first intermediate in HF-induced In–As bond rupture in water for an In(OH)$_2$(H$_2$O)–AsH$_2$ cluster representing InAs, no further explicit waters, etchant at 1 mol/L, a path on which the metal first binds the new group; at this point: with the bond whole and no new group other than water on the metal
functional: B3LYP-D4/C-PCM
indium–arsenic separation along the bond to the leaving group: 2.644 Å

amorphous ternary oxide containing gallium and zinc in a mole ratio of 5 to 1, O atom (bonded to 2 Ga and 1 Zn; 3.28 Å from the defect) (the higher in shift of 2 such) at an O vacancy (charge +2; the missing O was bonded to 3 Ga and 1 Zn; nearest metals Ga at 1.9 Å, Ga at 2.3 Å, Zn at 2.5 Å, Ga at 2.8 Å and Ga at 3.0 Å)
functional: r2SCAN meta-GGA
remark: not checked against measurements; a learned potential made the glass; includes a lasting rearrangement of the glass; without the cell's charged background, about 0.2 eV higher per unit of positive charge; with the core hole its sign may differ
initial-state ΔBE(O 1s) vs. the O mean in the defect-free film: -0.14 eV
ΔE$_B$(O 1s, initial state) with respect to the same site in the defect-free cell: 0.07 eV